DFT results

1. β-Si$_3$N$_4$ [P6$_3$/m, hexagonal], $\mathrm{H_{i}}$–$\mathrm{Ti_{Si}}$ center, charge -1, atom: N with 2 Si at 1.65 to 1.69 Å and 1 Ti at 1.91 Å, 1.9 Å from the defect: HSE06 ΔSCF on r2SCAN geometries (remark: such values missed their lab check) nitrogen 1s core-electron binding energy minus its value at the same site in the defect-free lattice -1.79 eV, N 1s BE shift referenced to the mean over N sites in the pristine host -1.69 eV
2. free-standing (101) slab of polar orthorhombic (Pca21) ZrO$_2$ with 8 cation layers, polar axis c, in-plane lattice relaxed, with areas as cut, with 1 × (OH⁻ added on the positive face and H⁺ added on the negative face) per 37 Å² cell: LDA on r2SCAN+rVV10 geometries (remark: not checked against measurements; sensitive to the arrangement of H) E$_{vac}$ at the face with positive polarisation charge referenced to E$_{vac}$ at the face with negative polarisation charge -0.12 eV
3. cyclo[CH(SiI$_3$)CHCHCHCH]* → cyclo[CH(SiI$_2$)CHCHCHCH]* + I* on CsCl-type RuSi(110) with mixed Ru/Si termination: optB88-vdW//rev-vdW-DF2 (remark: not checked against measurements) ΔE of reaction with adsorbates at infinite separation -1.86 eV
4. the gas-phase dissociative ionization e⁻ + AsOF3 → AsF3⁺ + O + 2 e⁻: PBE0-D3(BJ)//ωB97X-D3(BJ) (remark: not checked against measurements) 0 K thermochemical threshold energy 14.88 eV